DFT results

DFT (r2SCAN) predicts that tetragonal RuPtAl2 in No. 123 has a calculated band gap of 0.00 eV.
r2SCAN+rVV10 gives hexagonal CsSb4O6Cl in No. 191 a calculated band gap of 3.26 eV.
hybrid DFT (HSE06) gives AlHCl4 in C2/c a calculated band gap of 6.75 eV.
hybrid DFT (HSE06) gives monoclinic PbMgI4 in No. 12 a calculated band gap of 3.24 eV.
hybrid DFT (HSE06) predicts that orthorhombic Cs4AuCl3 in No. 65 has a calculated band gap of 3.98 eV.
DFT (r2SCAN) gives rhombohedral NaYZn(SO4)3 in No. 161 a calculated band gap of 5.35 eV.
hybrid DFT (HSE06) gives orthorhombic Ba2MgSnTe5 in No. 36 a calculated band gap of 0.38 eV.
DFT (r2SCAN) gives cubic Cu6IO8Br in No. 225 a calculated band gap of 0.55 eV.
hybrid DFT (HSE06) gives C10H10N8O6S in C2/c a calculated band gap of 4.27 eV.
hybrid DFT (HSE06) predicts that hexagonal SnTa3S6 in No. 193 has a calculated band gap of 0.00 eV.
hybrid DFT (HSE06) gives Mn4OF8 in Cc a calculated band gap of 2.83 eV.
r2SCAN+rVV10 predicts that orthorhombic tin(IV) fluoride in No. 65 has a calculated band gap of 4.27 eV.
DFT (r2SCAN) predicts that monoclinic Pd2Ag2Bi in No. 12 has a calculated band gap of 0.00 eV.
hybrid DFT (HSE06) gives monoclinic Ti3NS3 in No. 11 a calculated band gap of 0.00 eV.
DFT (r2SCAN) predicts that cubic Ni3Sb2S2 in No. 199 has a calculated band gap of 0.00 eV.
hybrid DFT (HSE06) predicts that MnH2Cl4 in C2/m has a calculated band gap of 4.65 eV.
DFT (r2SCAN) predicts that orthorhombic Sm2Co5B2 in No. 63 (remark: 4f levels left out) has a calculated band gap of 0.00 eV.
hybrid DFT (HSE06) gives Mg11Mn2O13 in Immm a calculated band gap of 4.13 eV.
hybrid DFT (HSE06) gives tetragonal HfTaN in No. 129 a calculated band gap of 0.00 eV.
hybrid DFT (HSE06) gives K2UO2Br4 in C2/m a calculated band gap of 3.46 eV.
hybrid DFT (HSE06) gives Cs4KCuO2S in P4/mmm a calculated band gap of 2.22 eV.
hybrid DFT (HSE06) predicts that rhombohedral NaAgF6 in No. 148 has a calculated band gap of 3.68 eV.
DFT (r2SCAN) predicts that orthorhombic Lu(SeO3)Cl in No. 62 has a calculated band gap of 4.93 eV.
hybrid DFT (HSE06) predicts that monoclinic KCdPS4 in No. 11 has a calculated band gap of 3.10 eV.